## tetrataenite (FeNi), (110) facet, 5.2-Å-thick slab
PBEsol results
work function: 4.77 eV

## alpha-NiS (P63/mmc), (11-20) surface, 8.5 Å film
LDA results
work function: 5.06 eV

## TiSn2Se6 (C2/m), sheet, 1 layer
LDA results
work function: 5.91 eV

## MnO, (001) film, about 11 Å thick
LDA results
remark: not the ground state
work function: 3.51 eV

## CuSe2 (Pnnm), (100) surface, 5.0 Å film
LDA results
work function: 5.15 eV

## (010) HfPtSi2 surface (#26), 6.8-Å-thick slab
PBEsol results
work function: 3.43 eV

## ScTaGaAl (Pmm2), (110) surface, 9.4 Å film
PBEsol results
work function: 4.37 eV

## (110) Sc2Ta2GaAs surface (#22), 9.1-Å-thick slab
PBE results
work function: 3.72 eV

## (110) HfTiSi4 surface (#22), 4.2-Å-thick slab
PBE results
work function: 3.36 eV

## (11-20) RhCo surface (#187), 8.0-Å-thick slab
PBE results
work function: 4.41 eV

## Sb3In2 (P-3m1), (10-11) surface, 7.1 Å film
PBE results
work function: 4.05 eV

## HfN (P63/mmc), (10-10) surface, 10.8 Å film
r2SCAN results
work function: 3.97 eV
experiment: HfN (Fm-3m): work function = 3.7 eV

## GeSiC (Imm2), (010) surface, 3.4 Å film
PBEsol results
work function: 3.68 eV

## rock-salt YSb (Fm-3m), (110) surface, 10.8 Å film
rev-vdW-DF2 results
work function: 4.23 eV

## (110) HfTiN2 surface (#123), 6.6-Å-thick slab
PBE results
work function: 2.39 eV

## (101) tetragonal WSi2 surface, 14.8-Å-thick slab
PBE results
work function: 5.16 eV
experiment: WSi2 (I4/mmm): work function = 4.7 eV (300 K)